First-principles data

Calculations on La₂Pt₄Al₃Sn (P-4m2, No. 115) with r2SCAN-L yield a density of states within about 0.4 eV of the Fermi energy of 0.578 states/eV per atom.
Calculations on Zr₃CuN (Cmcm, No. 63) with GGA-PBEsol yield a density of states within about 0.4 eV of the Fermi energy of 0.662 states/eV per atom.
Calculations on a neutral vacancy on the gold sublattice in La₂Pt₃AuAl₄ (P-4m2, No. 115) (supercell of 40 atoms) with MVS yield a density of states within about 0.4 eV of the Fermi energy of 0.642 states/eV per atom.
With GGA-PBEsol, we obtain for a substitutional oxygen impurity at the nitrogen site in Co₈N (Fm-3m, No. 225) (1 in every 4 substituted) a density of states within about 0.4 eV of the Fermi energy of 1.070 states/eV per atom, a spin polarization P close to the Fermi level of -50.92 %, a total spin magnetic moment of the cell of 45.9 Bohr magnetons and a highest spin magnetic moment among all atomic sites of 1.885 Bohr magnetons.
Calculations on a substitutional indium impurity at the silicon site in A15 Nb₃Si (Pm-3n, No. 223) (1 in every 16 substituted) with HSE yield a density of states within about 0.4 eV of the Fermi energy of 0.805 states/eV per atom.
With mBEEF, we obtain for a substitutional platinum impurity at the silver site (next to 12 Ag) in AuAg₇ (Fm-3m, No. 225) (1 in every 28 substituted) a density of states within about 0.4 eV of the Fermi energy of 0.252 states/eV per atom.
With optB86b-vdW, we obtain for Nb₄N₅ (I4/m, No. 87) a density of states within about 0.4 eV of the Fermi energy of 0.249 states/eV per atom.
With HSE, we obtain for ScNi₂Ag (P4/mmm, No. 123) a density of states within about 0.4 eV of the Fermi energy of 0.321 states/eV per atom, a Hill shear modulus of 56.86 GPa, an E_Hill of 149.3 GPa, an elastic stiffness coefficient c11 of 198.7 GPa, an elastic stiffness coefficient c12 of 86.60 GPa and an elastic stiffness coefficient c13 of 109.2 GPa.
Calculations on a neutral interstitial oxygen atom in Hf₂Zr₂TaS₁₀ (P-3m1, No. 164) (supercell of 45 atoms) with r2SCAN-L yield a density of states within about 0.4 eV of the Fermi energy of 0.211 states/eV per atom.
Calculations on Gd substituting for Y (4-fold site) in Y3Si2 (P4/mbm) (1 in 18) with HSE yield a density of states within about 0.4 eV of the Fermi energy of 0.549 states/eV per atom, a spin polarization P close to the Fermi level of 15.18 %, a total spin magnetic moment of the cell of 11.34 Bohr magnetons and a highest spin magnetic moment among all atomic sites of 7.370 Bohr magnetons.
With GGA-PBEsol, we obtain for NiAs-type AlAs (P63/mmc) a density of states within about 0.4 eV of the Fermi energy of 0.231 states/eV per atom.
With optPBE-vdW, we obtain for a neutral vacancy on the lanthanum sublattice in Sr₂LaMn₂O₇ (I4mm, No. 107) (supercell of 48 atoms) (remark: doubtful: the average over energy may be far from the value at the Fermi level itself, and can even change the other way) a density of states within about 0.4 eV of the Fermi energy of 0.105 states/eV per atom.
Calculations on a neutral vacancy on the nickel sublattice in YNi₃AlB (P6/mmm, No. 191) (supercell of 36 atoms) with GGA-PBEsol yield a density of states within about 0.4 eV of the Fermi energy of 0.578 states/eV per atom.
Calculations on Ti₄Pd₄Zn (I4/mmm, No. 139) with vdW-DF2 yield a density of states within about 0.4 eV of the Fermi energy of 1.030 states/eV per atom.
With GGA-PBEsol, we obtain for ScHfIrRh (F-43m, No. 216) a density of states within about 0.4 eV of the Fermi energy of 0.625 states/eV per atom.
With r²SCAN, we obtain for a neutral phosphorus-on-ruthenium antisite (4-fold site) in ZrRu₆P₄ (P-6m2, No. 187) (supercell of 33 atoms) a density of states within about 0.4 eV of the Fermi energy of 0.387 states/eV per atom.
With WC, we obtain for a neutral tin-on-hafnium antisite (site 2 of 3) in Hf₅C₃Sn₂ (P-1, No. 2) (supercell of 30 atoms) a density of states within about 0.4 eV of the Fermi energy of 0.305 states/eV per atom.
With LDA, we obtain for a neutral interstitial oxygen atom in LaZnAl (Pnma, No. 62) (supercell of 24 atoms) a density of states within about 0.4 eV of the Fermi energy of 0.536 states/eV per atom.
With rev-vdW-DF2, we obtain for CrSe2 (P-3m1) a density of states within about 0.4 eV of the Fermi energy of 0.620 states/eV per atom, a spin polarization P close to the Fermi level of 70.59 % and a highest spin magnetic moment among all atomic sites of 2.482 Bohr magnetons.
Calculations on Y₂OsNiSi₄ (Pm, No. 6) with HSE yield a density of states within about 0.4 eV of the Fermi energy of 0.360 states/eV per atom.
With optB88-vdW, we obtain for CsCl-type CoGa a density of states within about 0.4 eV of the Fermi energy of 0.629 states/eV per atom.
With LDA, we obtain for Sc₃Ni₄Ge₂Si₂ (Immm, No. 71) a density of states within about 0.4 eV of the Fermi energy of 0.544 states/eV per atom.
With HSE, we obtain for a neutral interstitial nitrogen atom in PdIn₂ (I4/mcm, No. 140) (supercell of 24 atoms) a density of states within about 0.4 eV of the Fermi energy of 0.328 states/eV per atom.
Calculations on ordered LaZn₂Sn₀.₅Ge₁.₅ (C222, No. 21) with GGA-PBEsol yield a density of states within about 0.4 eV of the Fermi energy of 0.414 states/eV per atom.